{"compound": "scandium gallium sulfide ScGaS3", "space_group": "P3m1", "system": "sheet, number of layers: 1", "method": "PBE+D3(BJ)", "cleavage energy [J/m2]": 0.45}
{"compound": "SnGeSe2", "space_group": "P21/m", "system": "sheet, number of layers: 1", "method": "rev-vdW-DF2", "cleavage energy [J/m2]": 0.48}
{"compound": "tungsten sulfide WS2", "space_group": "Pmn21", "system": "sheet, 2-layer stack", "method": "PBE+D3(BJ)", "cleavage energy [J/m2]": 0.57}
{"compound": "ZrSeS2", "space_group": "Pm", "system": "sheet, 2-layer stack", "method": "DFT-LDA", "cleavage energy [J/m2]": 0.22}
{"compound": "FeOCl-type ZrNBr", "system": "sheet, number of layers: 1", "method": "DFT-LDA", "cleavage energy [J/m2]": 0.23}
{"compound": "indium gallium sulfide In3GaS4", "space_group": "Cm", "system": "sheet, 2-layer stack", "method": "PBE+D3(BJ)", "cleavage energy [J/m2]": 0.30}
{"compound": "1T-SnSe2", "space_group": "P-3m1", "system": "sheet, 3 layers", "method": "PBE+D3(BJ)", "cleavage energy [J/m2]": 0.37}
{"compound": "PbO", "space_group": "P4/nmm", "system": "sheet, 2 layers", "method": "rVV10", "cleavage energy [J/m2]": 0.46}
{"compound": "SbScSe2Te", "space_group": "R3m", "system": "sheet, 2-layer stack", "method": "PET-OMat-S+D3(BJ) (machine-learned potential)", "cleavage energy [J/m2]": 0.52}
{"compound": "Au2SO4", "space_group": "Fddd", "system": "sheet, number of layers: 1", "method": "r2SCAN+D3(BJ)", "cleavage energy [J/m2]": 0.33}
{"compound": "MoTeSe", "space_group": "C2/m", "system": "sheet, 2-layer stack", "method": "r2SCAN+D3(BJ)", "cleavage energy [J/m2]": 0.43}
{"compound": "ZrHf2Se5Te", "space_group": "Cm", "system": "sheet, number of layers: 1", "method": "PBE+D3(BJ)", "cleavage energy [J/m2]": 0.43}
{"compound": "BiSbTe3", "space_group": "C2/m", "system": "sheet, 2-layer stack", "method": "r2SCAN+D3(BJ)", "cleavage energy [J/m2]": 0.32}
{"compound": "In2SbBi", "space_group": "P4mm", "system": "sheet, 2-layer stack", "method": "PBE+D3(BJ)", "cleavage energy [J/m2]": 0.90}
{"compound": "hafnium zirconium selenide HfZrSe4", "space_group": "C2/m", "system": "sheet, number of layers: 1", "method": "PBE+D3(BJ)", "cleavage energy [J/m2]": 0.44}
{"compound": "InSbTe3", "space_group": "R3m", "system": "sheet, 2-layer stack", "method": "PBE+D3(BJ)", "cleavage energy [J/m2]": 0.48}
{"compound": "SiTe2", "space_group": "P-3m1", "system": "sheet, 2-layer stack", "method": "DFT-LDA", "cleavage energy [J/m2]": 0.20}
{"compound": "cadmium zinc chloride CdZnCl4", "space_group": "C2/m", "system": "sheet, 3-layer stack", "method": "PBE+D3(BJ)", "cleavage energy [J/m2]": 0.21}
{"compound": "2H-TaS2", "system": "sheet, 4-layer stack", "method": "PBE+D3(BJ)", "cleavage energy [J/m2]": 0.56}
{"compound": "Mg2SiSe6S", "space_group": "R3", "system": "sheet, 2-layer stack", "method": "PBE+D3(BJ)", "cleavage energy [J/m2]": 0.36}
{"compound": "tin copper oxide Sn2CuO3", "space_group": "P4/nmm", "system": "sheet, 2-layer stack", "method": "DFT-LDA", "cleavage energy [J/m2]": 0.51}
{"compound": "Sn4SeS3", "space_group": "Pm", "system": "sheet, 2-layer stack", "method": "rev-vdW-DF2", "cleavage energy [J/m2]": 0.51}
{"compound": "PbGeCTe", "space_group": "R3m", "system": "sheet, number of layers: 1", "method": "DFT-LDA", "cleavage energy [J/m2]": 0.40}
{"compound": "indium telluride InTe", "space_group": "P63/mmc", "system": "sheet, 3-layer stack", "method": "SevenNet-0+D3(BJ) (machine-learned potential)", "cleavage energy [J/m2]": 0.33}
{"compound": "Bi2Sb4Se6Te3", "space_group": "C2/m", "system": "sheet, number of layers: 1", "method": "PBE+D3(BJ)", "cleavage energy [J/m2]": 0.41}
{"compound": "Sb4SSe2Te3", "space_group": "Cm", "system": "sheet, 2 layers", "method": "PBE+D3(BJ)", "cleavage energy [J/m2]": 0.43}
{"compound": "GaInSeTe", "space_group": "R3m", "system": "sheet, 2-layer stack", "method": "DFT-LDA", "cleavage energy [J/m2]": 0.18}
{"compound": "GeCr2SiSe6", "space_group": "R3", "system": "sheet, 2-layer stack", "method": "rVV10", "cleavage energy [J/m2]": 0.39}
{"compound": "portlandite CaH2O2", "system": "sheet, 4-layer stack", "method": "PBE+D3(BJ)", "cleavage energy [J/m2]": 0.52}
{"compound": "Cu2TeS2Se2", "space_group": "Fmm2", "system": "sheet, 2-layer stack", "method": "PBE+D3(BJ)", "cleavage energy [J/m2]": 0.36}
{"compound": "orthorhombic GeS", "system": "sheet, number of layers: 1", "method": "rev-vdW-DF2", "cleavage energy [J/m2]": 0.50}
{"compound": "1T-TiSe2", "system": "sheet, 2-layer stack", "method": "DFT-LDA", "cleavage energy [J/m2]": 0.33}